compound & case & functional & remark & ¹¹⁵In nuclear quadrupole coupling constant (C_Q) [MHz] & electric field gradient asymmetry parameter \\
\hline
non-crystalline InGaZnO$_4$ formed by cooling at 3 kelvin per picosecond & In atom (bonded to 5 O; 3.86 Å from the defect) at an O vacancy holding two H (charge 0; as two H on metals; the missing O was bonded to 3 Ga; nearest metals Ga at 1.6 Å, Ga at 2.1 Å, Ga at 2.8 Å, Ga at 2.9 Å and Zn at 3.3 Å) & DFT-r2SCAN & such values missed their lab check, which had only other elements; a learned potential made the glass; includes a lasting rearrangement of the glass & -281 & 0.31 \\
amorphous multicomponent oxide with In, Ga and Zn cations in a mole ratio of 4:2:3 & In atom (bonded to 5 O; 3.23 Å from the defect) at an O vacancy holding one H (charge +1; as H on metal; the missing O was bonded to 3 In; nearest metals In at 2.1 Å, In at 2.2 Å, In at 2.4 Å, In at 3.1 Å and In at 3.2 Å) & DFT-r2SCAN & such values missed their lab check, which had only other elements; a learned potential made the glass & -105 & 0.49 \\
amorphous multicomponent oxide with In, Ga and Zn cations in a mole ratio of 4:1:1 & In atom (bonded to 6 O; 3.82 Å from the defect) at an O vacancy holding one H (charge +1; as H on metal; the missing O was bonded to 4 In; nearest metals In at 2.0 Å, In at 2.1 Å, In at 2.2 Å, In at 2.8 Å and In at 3.7 Å) & DFT-r2SCAN & such values missed their lab check, which had only other elements; a learned potential made the glass & 125 & 0.27 \\